{"formula": "Sn4PbGeS2Te4", "sg": "Cm", "xc": "PET-OMat-S (machine-learned potential)", "heat of formation [eV per atom]": -0.3}
{"formula": "MgZn7O8", "sg": "P3m1", "xc": "SevenNet-l3i5 (machine-learned potential)", "heat of formation [eV per atom]": -1.6}
{"formula": "SrBaAgBi", "sg": "F-43m", "xc": "PBEsol", "heat of formation [eV per atom]": -0.6}
{"formula": "Ag2CuSi", "sg": "P4/mmm", "xc": "rev-vdW-DF2", "remark": "doubtful: it includes the strain energy of another functional's geometry", "heat of formation [eV per atom]": 0.2}